## delafossite silver aluminate (space group R-3m), (0001) in-plane biaxial strain of +1.6%
r2SCAN meta-GGA results
lowest optical phonon at the zone centre (negative if imaginary): 99.50 cm⁻¹
mean lattice thermal conductivity at 300 K: 35.76 W/(m K)
lattice thermal conductivity across the c axis at 300 K: 35.40 W/(m K)
lattice thermal conductivity along the c axis at 300 K: 36.48 W/(m K)
mean lattice thermal conductivity at 300 K with a single isotope of each element: 36.17 W/(m K)

## ordered Ga0.8Al0.2P0.8As0.2 (space group I-4m2)
GFN1-xTB (tight binding) results
remark: without LO-TO splitting
highest zone-center phonon: 390 cm-1

## KAlGeO4 (space group I-4)
r²SCAN+D3(BJ)-ATM results
lowest optical phonon at the zone centre (negative if imaginary): 105.4 cm⁻¹
mean electronic relative permittivity: 2.432
long-wavelength refractive index (mean over directions): 1.559
birefringence (extraordinary less ordinary index): -0.009

## LiCa2AgF6 (space group R3)
HSE06 hybrid DFT results
computed smallest direct gap: 5.319 eV

## ordered Cs0.5Rb0.5CdP (space group P4mm)
PET-MAD-S 1.6 (machine-learned potential) results
volume: 29 Å³/atom

## HfMoGe (space group Pnma), (100) in-plane biaxial strain of +1.5%
SevenNet-l3i5 (machine-learned potential) results
lowest optical phonon at the zone centre (negative if imaginary): 68.82 cm⁻¹

## CdBeSSe (space group Pmn2_1), (001) in-plane biaxial strain of +2.4%
DFT (PBEsol) results
energy relative to the unstrained cell: 9.562 meV/atom
mean in-plane stress, positive in tension: 3.047 GPa

## Ti7MnGe4 (space group C2/m), (001) in-plane biaxial strain of +0.8%
r2SCAN meta-GGA results
volume: 16 Å³/atom

## Ga3AsSb2 (space group P3m1)
r2SCAN meta-GGA results
remark: without LO-TO splitting
highest zone-center phonon: 251 cm-1

## InAl2As2P (space group Pm)
r2SCAN meta-GGA results
computed band gap: 1.8 eV

## HgGa4As4S (space group R3m)
r²SCAN+D3(BJ) results
electron effective mass: 0.06 m_e

## SrAg2GaSi (space group I4mm)
r2SCAN meta-GGA results
density of states within about 0.2 eV of the Fermi level: 0.354 states/eV per atom
Drude plasma energy (mean over directions): 5.492 eV
Drude plasma energy (in the basal plane): 4.750 eV
Drude plasma energy (along c): 6.736 eV
resistivity times mean free path, ρλ (mean over directions): 14.39 10⁻¹⁶ Ω m²
resistivity times mean free path, ρλ (in the basal plane): 17.44 10⁻¹⁶ Ω m²

## Zn2Ga2S5 (space group P-3m1)
HSE06+D3 results
computed band gap: 2.0 eV

## Zn4Cd2Te5Se (space group Cm)
HSE06 hybrid DFT results
volume: 30 Å³/atom

## TaVSi (space group Imma)
MACE-MPA-0 (machine-learned potential) results
remark: without LO-TO splitting
highest zone-center phonon: 412 cm-1

## BaAcO2I (space group I4mm)
r2SCAN meta-GGA results
mean electronic relative permittivity: 3.917
long-wavelength refractive index (mean over directions): 1.979
birefringence (extraordinary less ordinary index): -0.099